Calculated properties

At the ωB97X-D3(BJ) level, the reactant-side complex along the gas-phase abstraction path from RhH(PF$_3$)$_4$ + CH$_3$ to Rh(PF$_3$)$_4$ + CH$_4$ (doublet) shows a Rh–H distance (bond broken in the reaction) of 1.59 Å, a bond order (Mayer) of the Rh–H bond broken on going from reactants to products of 0.76, a d(C–H) for the bond formed by the reaction of 4.72 Å and a C–H Mayer BO (bond made in the reaction) of 0.00.